Computed values

Crystal	Space group	System	Method	Remark	Enthalpy of formation [eV/atom]
CsAuTe	Cmcm, #63	-	DFT-PBEsol	-	-0.63
ordered Ba0.5Ca0.5Mg0.75Cd0.25	Fmmm, #69	periodic 1/1 multilayer	PET-OMat-S (machine-learned potential)	-	-0.08
HfTiCu3	P4mm, #99	periodic 1/1 multilayer	vdW-DF2	doubtful: it includes the strain energy of another functional's geometry	-0.07
Ag2GeSTe2	Cmc21, #36	-	DFT-PBEsol	-	-0.06
Sc4Ir2CoNi	R-3m	2 + 2 superlattice	DFT (r2SCAN)	-	-0.78
Y2RuZnB	P4/mmm, #123	-	DFT (r2SCAN)	-	-0.34
BaNiRuGe2	I-4m2, #119	-	AM05	doubtful: it includes the strain energy of another functional's geometry	-0.45
MnNi2Pd2Cu3	P4/mmm, #123	periodic 2/2 multilayer	PET-OMat-S (machine-learned potential)	not the ground state	-0.08